DFT results

crystal, symmetry, system, theory, remark, result
CsRbV2F10, Pmc21, -, PBE+U, -, cell volume per atom 18 Å3/atom
Cr3Se4, -, "ultrathin sheet, uniaxial strain of +2% parallel to the shortest primitive vector", PW91, -, density of states within about 0.2 eV of the Fermi energy 0.467 states/eV per atom; spin polarization near the Fermi level 96.38 %; largest single-site spin moment (m_max) 3.346 μB
tetragonal HfZrSe4, #115, -, SevenNet-0 (machine-learned potential), -, E_f -1.2 eV per atom
Sr4MoFe3O12, P4/mmm, -1.5% uniaxial strain along [100], DFT (PBEsol), doubtful, E_strain 1.117 meV atom⁻¹